Calculated properties

near-interface C interstitial in the nitrided SiO₂/4H-SiC(112̄0) stack, 0.9 Å into the 4H-SiC from interface 2, bonded to 1 O at charge +2, bonded to 1 N + 3 Si at charge -2 by HSE06 (remark: one site in one model) -> total spin magnetisation in charge state -2 0.00 Bohr magnetons, shortest bond length of the C atom, to N, charge state -2 1.496 Å, IAO charge of the C atom, charge state -2 -0.74 e